Computed values

| Compound | Space group | Method | Shear modulus (Hill average) [GPa] | Young's modulus (Hill average) [GPa] | Elastic constant C11 [GPa] | Elastic constant C12 [GPa] | Elastic constant C13 [GPa] | Elastic constant C33 [GPa] |
|---|---|---|---|---|---|---|---|---|
| tetragonal At2CsFr | P4/mmm | PET-MAD-S 1.6 (machine-learned potential) | 5.61 | 13.34 | 14.81 | 3.08 | 3.53 | 14.54 |